Calculated properties

wurtzite AlN, sulfur substituting for nitrogen paired with the aluminum vacancy, charge 0, spin 1, about Cs symmetry, nucleus: Al with 4 N at 1.88 to 1.89 Å, 1.88 Å from the atom with the most spin, mean of 2 alike; r2SCAN on HSE06 geometries; ²⁷Al nuclear quadrupole coupling constant (NQCC) 2.83 MHz; spin density integrated over the atom's Voronoi cell -0.003 electrons
reaction Rh(hfac)(CO)2* → Rh(CF3C(O)CC(CF3)O)(CO)2* + H* on Rh(211) precovered with 1.1 hfac per nm², 1.78 nm² cell, hfac: hexafluoroacetylacetonate; RPBE//rev-vdW-DF2 (remark: a lower path, on which other bonds change too, may exist; the reactant is unbound in this method, so this means little); barrier height from the adsorbed reactant to the transition state 1.82 eV
amorphous gallium-zinc oxide (1:2 Ga:Zn), O atom (neighbours Ga at 1.84 Å (which has 3 O), Ga at 1.94 Å (5 O), Zn at 2.12 Å (4 O); 2.99 Å from the defect) at an O vacancy (charge +1; the missing O was bonded to 3 Ga and 1 Zn; nearest metals Ga at 1.7 Å, Ga at 1.9 Å, Ga at 2.3 Å, Zn at 2.4 Å and Ga at 3.1 Å); LAK on r2SCAN geometries (remark: a learned potential made the glass; this form is never the stable one in HSE06); local s spin magnetization inside the PAW sphere 0.003 electrons; p-projected spin density integrated over the atomic PAW sphere 0.053 electrons
amorphous SiO2 surface model (OH coverage = 4.1 nm⁻²), band of the symmetric C-H stretch of CH3 bonded to O (the higher in wavenumber of 2 such; one mode per cell) at the reacting site after the step O-H* + O-Hf(OMe)3* → (O)2Hf(OMe)2* + MeOH (earlier: Hf(OMe)4 monomer binds at O-H and loses OMe as MeOH), 1.5 nm² cell; rev-vdW-DF2 (remark: such values missed their lab check in r2SCAN+rVV10; one small patch, and a learned potential made the glass; the product may have lower forms); harmonic frequency 2917 cm^-1
Ti2AlN (titanium aluminum nitride) (P63/mmc), silver substituting for nitrogen; DFT (r2SCAN); Bader charge on Ag -1.40 e; local magnetic moment on Ag 0 Bohr magnetons; trace of the relaxation volume tensor 23.9 Å³; shortest silver-titanium distance 2.27 Å
Al (Fm-3m), niobium atoms randomly occupying aluminum lattice sites, 2.9 per 100 lattice sites; DFT (PBEsol); minimum interatomic distance r_min for Nb-Nb pairs 2.81 Å; minimum interatomic distance r_min for Nb-Al pairs 2.75 Å; minimum interatomic distance r_min for Al-Al pairs 2.72 Å
Pt(MeCp)Me3 adsorbed on amorphous HfO2 with 6.7 F per nm², coverage 0.84 per nm², intact; r2SCAN+rVV10 (remark: not checked against measurements; one small patch, and a learned potential made the glass; the surface is metastable, as it has a lower form); binding energy to the surface (negative if bound) -1.18 eV
amorphous indium gallium zinc oxide with an atomic ratio of In:Ga:Zn = 4:1:1, Zn atom (neighbours O at 1.92, 2.06 and 2.13 Å; H at 1.56 Å; nearest metal Ga at 2.93 Å; 1.56 Å from the defect) at interstitial H (charge -1; as H on metal; nearest metals Zn at 1.6 Å, In at 2.4 Å, Ga at 2.9 Å, In at 3.0 Å and In at 3.0 Å); LAK on r2SCAN geometries (remark: such values missed their lab check; a learned potential made the glass; usually not the lowest form at this charge); C_Q (e²qQ/h) of ⁶⁷Zn -39.2 MHz; asymmetry parameter η of the electric field gradient tensor 0.42
aqueous-phase scission of the cadmium–sulfur bond in Cd(OH)(H2O)2-SH (a molecular model for CdS) by HBr, 3 further explicit waters, etchant at 1 mol/L, its parts already together, a path on which the metal first binds the new group; r2SCAN-D4/SMD//B3LYP-D4 (remark: this method missed its lab check; the metal has fewer neighbors than in many solids, so may react far more easily than its film; the metal may hold too few waters; ωB97M-V's barriers on metals are below measured ones); Gibbs energy of activation at 25 °C taken as the largest increase from the reactants or any preceding minimum 53.8 kJ mol⁻¹; log10 of the per-bond transition state theory rate in s⁻¹ at 25 °C with 1 M preformed etchant complex 3.4
Al3Ir (P63/mmc), free-standing 1.2 nm thick (10-10) film, 10 atomic layers, both faces Al-terminated, 300 K, current along [1-210]; RPBE on rescaled r2SCAN geometries (remark: not checked against measurements; partly reconstructed from the ideal cut); width-normalized ballistic conductance at ΔEF = -0.2 eV 5.42 G₀/nm; width-normalized ballistic conductance at ΔEF = -0.1 eV 5.47 G₀/nm; width-normalized ballistic conductance at ΔEF = +0.1 eV 5.74 G₀/nm; width-normalized ballistic conductance at ΔEF = +0.2 eV 5.39 G₀/nm
CH3N(CH3)CH2CHNCH(ads) → N(CH3)2(ads) + CH2CHNCH(ads) on NiAl(100) with Al termination; r2SCAN+rVV10//rev-vdW-DF2 (remark: the same calculation in rev-vdW-DF2 missed its lab check); barrier height from the adsorbed reactant to the transition state 0.80 eV
adsorbate-free In0.5Ga0.5As(110), etch step CH3Cl(g) → CH3 (on 1 As) + Cl (on 1 In) (CH3Cl breaking its C-Cl bond), 1.46 nm² cell; r2SCAN+rVV10 (remark: the alloy is an ordered stand-in); ΔE_ZPE, adsorbed reactant to TS -0.04 eV; ZPE correction to the transition-state energy relative to the separated reactants -0.01 eV; ΔZPE_ads (before reaction) 0.03 eV; change in zero-point energy from the separated reactants to the product 0.01 eV